Compound, Case, Method, Remark, Quadrupole coupling C_Q of ¹⁷O [MHz]
a-InGaZnO4 cooled at a rate of 270 × 10¹² K/s, "O atom (bonded to 3 Ga; 2.98 Å from the defect) at an O vacancy holding one H (charge -1; as H on metal; the missing O was bonded to 1 In, 1 Ga and 2 Zn; nearest metals Ga at 1.9 Å, In at 2.2 Å, Zn at 2.2 Å, Zn at 2.7 Å and Zn at 3.6 Å)", LAK on r2SCAN geometries, "such values missed their lab check; a learned potential made the glass; it may ionize in a larger cell; metals trap two of the electrons, and in HSE06 such forms are almost never as stable as charge +1", 4.61